hydroxylated (0001) surface of α-Al2O3 with a bridging OH density of 15.3 nm⁻², O atom (in a molecule with no bond to the surface; bonded to C and Si; accepting an H bond from O; one of 3 alike) of intact adsorbed SiPh(OMe)3, coverage 0.73 per nm²
functional: r²SCAN+rVV10
r(O-C): 1.43 angstrom
r(O-Si): 1.64 angstrom
acceptor···H separation in the H bond accepted from O–H: 2.10 angstrom
height above the topmost non-hydrogen atom of the adsorbate-free surface: 2.8 angstrom

hydroxylated w-ZnO(0001) with a bridging OH coverage of 5.6 nm⁻², O atom (in C4H10AlO; bonded to C and Al, and to Zn of the surface) of the adsorbed product of the step O-H* + AlMe2(OiPr) → O-AlMe(OiPr)* + CH4, coverage 0.92 per nm²
functional: r²SCAN+rVV10
remark: the slab has an unscreened polarization field; the product may have lower forms
r(O-C): 1.44 angstrom
r(O-Al): 1.87 angstrom
O(adsorbate)-Zn(surface) bond distance: 2.06 angstrom
height above the topmost non-hydrogen atom of the adsorbate-free surface: 0.7 angstrom

(101) surface of α-cristobalite SiO2 bearing 2.4 trimethylsiloxy and 2.4 OH groups per square nanometer, O atom (in a molecule with no bond to the surface; bonded to C; accepting an H bond from O) of intact adsorbed CF3COOH, coverage 0.61 per nm²
functional: r²SCAN+rVV10
remark: one of several forms of this termination; at best metastable, as a reacted form is lower
r(O-C): 1.21 angstrom
acceptor···H separation in the H bond accepted from O–H: 1.80 angstrom
height above the topmost non-hydrogen atom of the adsorbate-free surface: -1.7 angstrom

clean anatase TiO2(101) surface, O atom (bonded to C, and to Ti of the surface) of intact adsorbed acetic acid, coverage 0.86 per nm²
functional: r²SCAN+rVV10
r(O-C): 1.24 angstrom
O(adsorbate)-Ti(surface) bond distance: 2.09 angstrom
height above the topmost non-hydrogen atom of the adsorbate-free surface: 1.2 angstrom